- Cu7Ag (Fm-3m), compare: elements: PBEsol PBEsol equilibrium volume 12.06 Å3/atom, energy of formation ΔEf (GGA-PBEsol) 0.061 eV atom⁻¹